Calculated properties

* SrHOCl [P6_3mc]: SevenNet-0 (machine-learned potential) mean atomic volume 19.3 Å3/atom
* HfZrBiSb [P-3m1], (11-20) surface, 6.2 Å film: HSE06 mean density of states in a window of roughly ±0.2 eV centred on EF 0.402 states/eV per atom
* SrLa5Au6 [Cmmm], (010) surface, 7.9 Å film: r²SCAN+SOC work function 2.85 eV
* SrZn5 [P6/mmm], Al_Zn (6-fold site), substitution level 1/30: r2SCAN mean density of states in a window of roughly ±0.4 eV centred on EF 0.346 states/eV per atom
* HRhS2 [Pmn2_1], freestanding sheet, layer number N = 1: rVV10 E_vac − E_VBM 5.62 eV
* Co2PtCu4 [P1]: r2SCAN magnetization M 0.56 μB/atom
* AlSiP3 [Pnma], (001) facet, t_film = 12.1 Å: r2SCAN E_vac − E_VBM 5.33 eV
* ordered HfS1.5Te0.5 [C2/m]: HSE06+D3 a-axis length 25.73 Å, b lattice parameter 3.704 Å, cell length c 6.376 Å, volumetric mass density 6.482 g/cc, mean NN distance 2.582 Å, conventional-cell β 101.6 degrees
* ordered Nb2MoSi0.5Ge1.5 [Amm2]: PET-OMat-S (machine-learned potential) formation enthalpy -0.35 eV per atom
* PbSiGe6 [I-4]: vdW-DF3-opt1 (remark: doubtful: it includes the strain energy of another functional's geometry) formation enthalpy 0.11 eV per atom
* ordered W0.25Mo0.75SSe [Imm2], Fe_Mo (next to 3 S and 3 Se), substitution level 1/6: rVV10 net magnetic moment of the simulation cell (spin only) 2 μ_B, largest on-site spin moment 1.893 μ_B
* ordered ZrMoSi0.5Ge0.5 [P2_1/m]: r2SCAN volumetric mass density 7.663 g/cc, mean NN distance 2.618 Å, a-axis length 7.014 Å, b lattice parameter 3.544 Å, cell length c 8.284 Å, conventional-cell β 90.48 degrees
* Ta3Ag2 [I4/mmm]: r2SCAN mean atomic volume 17.5 Å3/atom
* rock-salt TiN [Fm-3m], Pd substituting for Ti, 1 in 27: PBEsol substitution energy E_sub 6.37 eV
* SnGe11 [R3], Si substituting for Sn, 1 in 4: r2SCAN a-axis length 6.985 Å, cell length c 19.98 Å, average of the 4 shortest interatomic distances from the doping site 2.425 Å, change in average atomic volume -1.303 %
* L21 HfNi2Sn, Sc_Hf, substitution level 1/8: PBEsol substitution energy E_sub -0.36 eV
* BaCuSi [P213], neutral Si-on-Cu antisite, 24-atom cell: r2SCAN average outward displacement of the defect's nearest neighbors 0.025 Å, maximum atomic displacement in the host lattice 0.075 Å
* Hf3TaN4 [Pmm2], V_Ta×, periodic cell with 32 atoms: r²SCAN+D3(BJ) mean density of states in a window of roughly ±0.4 eV centred on EF 0.264 states/eV per atom
* Zn4Sn2SiGeN8 [Pm]: r2SCAN strong-absorption edge at α = 10 × 10⁴ cm⁻¹ 3.392 eV, reflectivity R(λ = 589 nm) 18.86 %, RI at 589 nm 2.515, k at 589 nm 0.204, RI at 193 nm 2.518, k at 193 nm 1.117
* Sc3Ni8In [P3m1], Lu substituting for Sc (next to 1 In, 12 Ni and 3 Sc), 16.7% Lu: r2SCAN mean density of states in a window of roughly ±0.4 eV centred on EF 0.804 states/eV per atom
* W2TiMoTe8 [P3m1], neutral Te vacancy (site 2 of 8), 36-atom cell: HSE06 mean density of states in a window of roughly ±0.4 eV centred on EF 0.215 states/eV per atom
* V3Ru4Ni [I4/mmm], (100) surface, 6.3 Å film: HSE06 (remark: doubtful: it includes the strain energy of another functional's geometry) surface formation energy 2.96 J/m^2
* Sc7Te [Cmcm], S substituting for Te, 1 in 4: r2SCAN mean density of states in a window of roughly ±0.4 eV centred on EF 1.205 states/eV per atom
* Ga5PAs3Sb [R3m], Bi substituting for As (site 1 of 3), 1 in 12: OFR2 (remark: doubtful: it includes the strain energy of another functional's geometry) substitution energy E_sub 1.14 eV